Calculated properties

| Formula | System | Theory | Remark | Result |
|---|---|---|---|---|
| Se vacancy–Cl complex near the amorphous HfO2/monolayer WSe2 interface | 1.6 Å from interface 1 in monolayer WSe2 | HSE06+D3(BJ) | one site in one model; shallow levels aren't counted; its depth differs with its charge | stable charge q (E_F at the ML WSe2 VBM) 1 e; lowest-energy charge state when the Fermi level is at the conduction band edge of the WSe2 monolayer -2 e |
| gas-phase dissociative electron attachment e⁻ + GeMe3(OSiH3) → GeMe2(OSiH3)⁻ + CH3 | - | CCSD(T)//ωB97X-D3(BJ) | not checked against measurements | thermodynamic energy threshold E_thr at 0 K 1.62 eV |